First-principles data

Ir2CuP2Br in I4/mmm, No. 139, face: (0 0 1)
functional: DFT-r2SCAN
remark: with most of the surface rearranged
proportion of the equilibrium crystal habit covered by {001} faces: 67 %

BaAg2SiTe4 in I-42m, No. 121, face: (0 0 1)
functional: r2SCAN+rVV10
proportion of the equilibrium crystal habit covered by {001} faces: 24 %

Cs3TiF7 in P4/mbm, face: (0 0 1)
functional: r2SCAN+rVV10
proportion of the equilibrium crystal habit covered by {001} faces: 0.0 %

NdOI in P4/nmm, face: (0 0 1)
functional: r2SCAN+rVV10
proportion of the equilibrium crystal habit covered by {001} faces: 74 %

Na2V2As2O in I4/mmm, No. 139, face: (0 0 1)
functional: DFT-r2SCAN
proportion of the equilibrium crystal habit covered by {001} faces: 60 %

Zn4PNCl2 in I-42m, No. 121, face: (0 0 1)
functional: r2SCAN+rVV10
remark: with most of the surface rearranged
proportion of the equilibrium crystal habit covered by {001} faces: 28 %

LiHg2InTe4 (lithium mercury indium telluride) in I-42m, No. 121, face: (0 0 1)
functional: r2SCAN+rVV10
proportion of the equilibrium crystal habit covered by {001} faces: 29 %

PrOsSi (praseodymium osmium silicide) in I41md, No. 109
functional: DFT-r2SCAN
proportion of the equilibrium crystal habit covered by {001} faces: 1 %

DySbTe in P4/nmm, face: (0 0 1)
functional: DFT-r2SCAN
proportion of the equilibrium crystal habit covered by {001} faces: 36 %

Y4SiTe4 in I4/m, No. 87, face: (0 0 1)
functional: DFT-r2SCAN
proportion of the equilibrium crystal habit covered by {001} faces: 19 %

Na-Ti-Ta-Al compound Na2TiTaAl4 in P4/mmm, No. 123, face: (0 0 1)
functional: DFT-r2SCAN
proportion of the equilibrium crystal habit covered by {001} faces: 44 %

Ti-W-Mo-Bi compound Ti4WMoBi2 in P4/mmm, No. 123, face: (0 0 1)
functional: DFT-r2SCAN
proportion of the equilibrium crystal habit covered by {001} faces: 44 %

Y-Pd-Hg compound YPd5Hg2 in I4/mmm, No. 139, face: (0 0 1)
functional: DFT-r2SCAN
proportion of the equilibrium crystal habit covered by {001} faces: 12 %

CdSiAs2 in P-4m2, face: (0 0 1)
functional: r2SCAN+rVV10
proportion of the equilibrium crystal habit covered by {001} faces: 3 %

AgCd2AlO4 (silver cadmium aluminum oxide) in I-42m, No. 121
functional: DFT-r2SCAN
proportion of the equilibrium crystal habit covered by {001} faces: 3 %

PbPrO in P4/nmm
functional: DFT-r2SCAN
proportion of the equilibrium crystal habit covered by {001} faces: 1 %

ZnSnAs2 in P-4m2, face: (0 0 1)
functional: r2SCAN+rVV10
proportion of the equilibrium crystal habit covered by {001} faces: 17 %

SrCu2SiS4 in I-42m, face: (0 0 1)
functional: r2SCAN+rVV10
proportion of the equilibrium crystal habit covered by {001} faces: 25 %

NdRuGeF in P4/nmm, No. 129, face: (0 0 1)
functional: DFT-r2SCAN
proportion of the equilibrium crystal habit covered by {001} faces: 29 %

Hg2ZnBeTe4 in I-42m, face: (0 0 1)
functional: DFT-r2SCAN
proportion of the equilibrium crystal habit covered by {001} faces: 4 %

TlInP2 in P-4m2, face: (0 0 1)
functional: r2SCAN+rVV10
proportion of the equilibrium crystal habit covered by {001} faces: 0.0 %

CaLaAsTe in P4/mmm, No. 123, face: (0 0 1)
functional: r2SCAN+rVV10
proportion of the equilibrium crystal habit covered by {001} faces: 36 %

Mg7NiO8 (magnesium nickel oxide) in P4/mmm, No. 123
functional: r2SCAN+U
proportion of the equilibrium crystal habit covered by {001} faces: 34 %

Zr2HSe in P4/nmm, No. 129, face: (0 0 1)
functional: r2SCAN+rVV10
proportion of the equilibrium crystal habit covered by {001} faces: 65 %